DFT results

We ran OFR2 on Mo₂Si₃C₅ (space group Imm2) (remark: doubtful: it includes the strain energy of another functional's geometry) and found that its enthalpy of formation is 0.3 eV/atom.
We ran LDA on an In_Zn center (site 1 of 2) in GaZn₂Ag (space group R3m) (5.56% In doping) and found that its density of electronic states g(E) within roughly 0.4 eV on either side of the Fermi level is 0.279 states/eV per atom.
We ran r2SCAN on NiHfSi₂ (space group P4/nmm) and found that its enthalpy of formation is -0.6 eV/atom.
We ran PBEsol+D3 on the GaInCu₂Se₂Te₂(1 0 0) surface (space group C2) (14.7 Å thick film) and found that its calculated direct band gap is 0.949 eV.